Calculated properties

hydroxylated m-ZrO2(-111) at a bridging OH coverage of 4.5 nm⁻², surface Zr atom (bonded to 6 O, and to P of the adsorbate; 1.6 Å below the adsorbate-free surface's top heavy atom) beside intact adsorbed PH3, areal coverage of 0.75 per square nanometer
functional: HSE06 ΔSCF on r2SCAN+rVV10 geometries
remark: its lab check passed, but had no case like this; less sure for a transition metal in a compound
core-level Zr 3d5/2 binding-energy shift (relative to the substrate's own line): -0.29 eV